DFT results

compound & case & theory & remark & average interatomic distance in the bonds that stretch [angstrom] & bond-projected interatomic force constant in Cartesian coordinates [eV/Å²] \\
\hline
α-cristobalite SiO2(101) surface with 4.9 single silanol groups per nm² & band of the O-H stretch of OH bonded to Si (the higher in wavenumber of 2 such; one mode per cell) at the reacting site after the step Y-O-H* + HfCl4 → Y-O-HfCl3* + HCl (earlier: YCp3 binds at O-H and loses Cp as CpH, then H2O replaces the grafted group's Cp with OH, releasing CpH (twice)), A_cell = 1.6 nm² & r²SCAN+rVV10 & one OH had gained or lost an atom beforehand, which the equation doesn't show; the product may have lower forms & 0.959 & 50.7 \\